First-principles data

r2SCAN+rVV10 predicts that vacancy-compensated Sc-doped Pca2₁ Hf0.5Zr0.5O2, Sc on 6.25% of cation sites and vacancies on 1.56% of O sites ((001) film, -1% biaxial strain, one Hf15Zr15Sc2O63 SQS) has a mean qB(Sc) of 2.11 e, a mean qB(Hf) of 2.72 e, a mean qB(Zr) of 2.69 e and a mean qB(O) of -1.36 e.